First-principles data

With r2SCAN, we obtain for TaW4 (space group R-3m) a formation energy of -0.08 eV per atom.
Calculations on Cs3Tl2InO6 (space group C2/m) with r2SCAN yield a mean electronic relative permittivity of 4.819 and a long-wavelength refractive index (mean over directions) of 2.195.
Calculations on ordered CdSe0.5Te0.5 (space group #122) with PET-OMAD-S (machine-learned potential) yield a shear modulus (Hill average) of 13.41 GPa, a Young's modulus (Hill average) of 36.60 GPa, an elastic constant C11 of 55.16 GPa, an elastic constant C12 of 39.93 GPa, an elastic constant C13 of 40.30 GPa and an elastic constant C33 of 55.41 GPa.
Calculations on orthorhombic BeSiN2 (space group Pna21) (+1.6% biaxial strain in the (001) plane) with PBEsol (remark: without LO-TO splitting) yield a highest zone-center phonon frequency of 904 cm⁻¹.
With PBEsol, we obtain for BeCd2Zn2S5 (space group #44) a formation energy of -0.76 eV per atom.
With r2SCAN, we obtain for CsK2OI (space group #123) (remark: doubtful: the cell and its end members may not have kept one structure) an energy of mixing from K3OI and Cs3OI in the Pm-3m structure of 28.90 meV/atom.
With WC, we obtain for PtPdNi4 (space group #216) (in the MnPdNi4 lattice) a density of states within about 0.2 eV of the Fermi level of 1.704 states/eV per atom, a spin polarisation near the Fermi level of -66.91 % and a largest spin moment on one atom of 0.658 μB.
Calculations on Fe2NiZnN (space group #123) with r2SCAN+rVV10 yield a volume of 10.7 Å³ per atom.
Calculations on Ca2TiO4 (space group #139) with optPBE-vdW yield a volume of 12.7 Å³ per atom.
With LDA, we obtain for YNiB2 (space group #38) (uniaxially strained by +2.25% along [100]) a density of states within about 0.2 eV of the Fermi level of 0.636 states/eV per atom, a mean Fermi velocity of 2.581 10⁵ m/s, an energy relative to the unstrained cell of 3.561 meV/atom and a uniaxial stress, positive in tension of 3.887 GPa.
With HSE06, we obtain for Ga3AlBP5 (space group R3m) (-1.5% uniaxial strain along [11-20]) (remark: without LO-TO splitting) a highest zone-center phonon frequency of 727 cm⁻¹.
Calculations on Ir3PtAl4 (space group Pmmm) with r2SCAN yield a density of states within about 0.2 eV of the Fermi level of 0.203 states/eV per atom.
Calculations on Ag5Cu3 (space group #123) with PBEsol yield a volume of 14.7 Å³ per atom.
With r2SCAN, we obtain for Ba4CuAuO4Cl2 (space group C2/m) (remark: doubtful) a hole mass (harmonic mean over directions) of 9.110 m_e.
With PET-MAD-S 1.6 (machine-learned potential), we obtain for RuCuIn (space group #129) a shear modulus (Hill average) of 59.68 GPa, a Young's modulus (Hill average) of 156.6 GPa, an elastic constant C11 of 242.0 GPa, an elastic constant C12 of 101.4 GPa, an elastic constant C13 of 116.8 GPa and an elastic constant C33 of 141.5 GPa.
Calculations on potassium ozonide (space group #4) with HSE06 yield a formation energy of -0.37 eV per atom. Experiment gives KO3 (I4/mcm) a formation enthalpy of -62.2 kcal/mol, or -0.674 eV/atom (298 K).